According to DFT-PBEsol, ordered Ba1.5Sr0.5ZrSnO6 [I4mm] (remark: doubtful: the cell and its end members may not have kept one structure) has a formation energy referenced to the P4/mmm phases of Ba2ZrSnO6 and Sr2ZrSnO6 of 0.391 meV/atom. According to PBE0+D3(BJ), SnZrSrBaO6 [I4/mmm] (remark: doubtful: it includes the strain energy of another functional's geometry) has a formation energy referenced to the P4/mmm phases of Ba2ZrSnO6 and Sr2ZrSnO6 of 2.260 meV/atom.